We ran r²SCAN on the (123) surface of CeRuRh (Imma) and found that its surface formation energy is 1.43 J m⁻². When Ga₂Pd₃Y (112̄1) (#191) is calculated with r²SCAN, the surface formation energy is 1.24 J m⁻². When the (1-10) surface of Ba2Ti11O24 (P1) is calculated with r²SCAN, the surface formation energy is 0.65 J m⁻². We ran r²SCAN on Ga₆Co₅ (112) (#71) and found that its surface formation energy is 1.63 J m⁻². We ran rev-vdW-DF2 on BiAs (0001) (#160) and found that its surface formation energy is 0.45 J m⁻². We ran r²SCAN on Ag₅Ca₃ (112̄1) (#189) and found that its surface formation energy is 0.69 J m⁻². When Ir₅Nb₃ (021) (#65) is calculated with r²SCAN, the surface formation energy is 2.88 J m⁻². We ran r²SCAN on Pd₄Se (101) (#114) and found that its surface formation energy is 1.21 J m⁻². When the (001) surface of Pt7Ag3 (Amm2) is calculated with r²SCAN, the surface formation energy is 1.55 J m⁻². When the (010) surface of Ag16AuSn7Te8S16 (Cm) is calculated with r²SCAN+rVV10, the surface formation energy is 0.43 J m⁻². When RbO₃ (101) (#4) is calculated with r²SCAN, the surface formation energy is 0.16 J m⁻². We ran r²SCAN on the (111) surface of Co14Cu (P42/mnm) and found that its surface formation energy is 2.41 J m⁻². When cubic Laves phase Pt₂Ca (331) is calculated with GGA-PBEsol, the surface formation energy is 1.54 J m⁻². We ran r²SCAN+rVV10 on Sc₂GeSe₄ (110) (#227) and found that its surface formation energy is 0.60 J m⁻². We ran r²SCAN on Zr₂O (112̄1) (#149) and found that its surface formation energy is 1.81 J m⁻². We ran r²SCAN+rVV10 on Bi₂ZnTi₄ (110) (#140) and found that its surface formation energy is 1.08 J m⁻².